Simulation summary

According to WC, Fe2ZnAl (I4/mmm, #139) (ferromagnetic) has a density of states within about 0.4 eV of the Fermi energy of 0.682 states/eV per atom, a spin polarization near the Fermi level of -56.83 % and a largest local spin magnetic moment μ_spin of 2.331 μB.
At the GGA-PBEsol level, Hf2InP (P63/mmc, #194) shows a volume of 20.1 Å³/atom.
According to PET-OMAD-S (machine-learned potential), SbTeSe4 (C2/m, #12) (C2/m-type ordering) (remark: doubtful: it includes the strain energy of another functional's geometry) has a relative energy E_rel (reference: C2/c ordering) of -0.349 meV atom⁻¹.
According to GGA-PBEsol, Pd2AuAl (P4/mmm, #123) has a softest optical mode frequency at q = 0 (negative if unstable) of 91.66 cm-1.